DFT results

compound & symmetry & system & functional & result \\
\hline
gallium telluride & - & 2D sheet, biaxially strained in plane by +1.2% & DFT-PBEsol & energy relative to the unstrained structure 2.149 meV atom⁻¹; average in-plane stress σ$_{2D}$ (+ tensile, − compressive) 0.875 N/m \\
CuLiB$_{2}$C$_{2}$ & No. 44 & +1.6% strain along [001], no Poisson relaxation & PET-OMAD-S (machine-learned potential) & energy relative to the unstrained structure 3.006 meV atom⁻¹; applied uniaxial stress (σ > 0 for tension) 7.352 GPa \\
Ge3Si & C2/m & +1.6% biaxial strain in the (100) plane & rev-vdW-DF2 & energy relative to the unstrained structure 5.744 meV atom⁻¹; average in-plane stress (σ$_{xx}$ + σ$_{yy}$)/2 (tensile > 0) 2.342 GPa \\
Ti$_{3}$ZrSi$_{3}$Ge & No. 6 & (001) in-plane biaxial strain of -2.25%, no out-of-plane cell relaxation & PET-OMat-S (machine-learned potential) & energy relative to the unstrained structure 17.82 meV atom⁻¹; average in-plane stress (σ$_{xx}$ + σ$_{yy}$)/2 (tensile > 0) -8.331 GPa \\
Sb2AsPO10 & C2 & +1.5% uniaxial strain along [001], other dimensions held & DFT-PBE & energy relative to the unstrained structure 1.847 meV atom⁻¹; applied uniaxial stress (σ > 0 for tension) 3.307 GPa \\
InGaAlSb3 & Imm2 & +1% biaxial strain in the (100) plane & DFT-PBEsol & energy relative to the unstrained structure 1.896 meV atom⁻¹; average in-plane stress (σ$_{xx}$ + σ$_{yy}$)/2 (tensile > 0) 0.979 GPa \\
ZnCuS$_{2}$ & No. 115 & under biaxial strain of +1% in the (110) plane & SevenNet-l3i5 (machine-learned potential) & energy relative to the unstrained structure 0.595 meV atom⁻¹; average in-plane stress (σ$_{xx}$ + σ$_{yy}$)/2 (tensile > 0) 0.508 GPa \\
Zn$_{4}$Cd$_{3}$MgO$_{8}$ & No. 156 & +1% uniaxial strain parallel to [0001] & MACE-MPA-0 (machine-learned potential) & energy relative to the unstrained structure 0.555 meV atom⁻¹; applied uniaxial stress (σ > 0 for tension) 1.290 GPa \\
Al$_{2}$GaInN$_{4}$ & No. 8 & under biaxial strain of +2% in the (001) plane & SevenNet-0 (machine-learned potential) & energy relative to the unstrained structure 8.860 meV atom⁻¹; average in-plane stress (σ$_{xx}$ + σ$_{yy}$)/2 (tensile > 0) 5.684 GPa \\
wurtzite boron nitride & - & under biaxial strain of -3% in the (0001) plane & DFT-PBE & energy relative to the unstrained structure 38.51 meV atom⁻¹; average in-plane stress (σ$_{xx}$ + σ$_{yy}$)/2 (tensile > 0) -36.19 GPa \\
CoCu & P-6m2 & -2.4% biaxial strain in the (11-20) plane, other dimensions held & SevenNet-l3i5 (machine-learned potential) & energy relative to the unstrained structure 20.47 meV atom⁻¹; average in-plane stress (σ$_{xx}$ + σ$_{yy}$)/2 (tensile > 0) -12.71 GPa \\
Ni$_{3}$Ir$_{3}$GeSi$_{2}$ & No. 174 & under biaxial strain of -2.25% in the (0001) plane & PET-OMat-S (machine-learned potential) & energy relative to the unstrained structure 9.694 meV atom⁻¹; average in-plane stress (σ$_{xx}$ + σ$_{yy}$)/2 (tensile > 0) -5.681 GPa \\